DFT results

Within transition-state theory on optB88-vdW//r²SCAN+rVV10 (no better than guessing on published processes), the initial uptake of (cyclopentadienyl)tris(dimethylamido)hafnium with no inhibitor on clean Co(0001) vs. amorphous SiO₂ with 4.1 OH/nm² (precursor supplied at 10 Pa) (remark: r2SCAN+rVV10 missed its lab check on sticking probabilities; first steps on ideal surfaces, not a film's selectivity; one patch of a glass that a learned potential made; the slab has a lower form; this approach missed its lab check on selectivity; uptake on Co(0001) may be too high) is found to have a log10[uptake rate on Co(0001) / uptake rate on SiO₂] at 150 °C of 0.0, a log10[uptake rate on Co(0001) / uptake rate on SiO₂] at 250 °C of 0.0 and a log10[uptake rate on Co(0001) / uptake rate on SiO₂] at 350 °C of 0.0.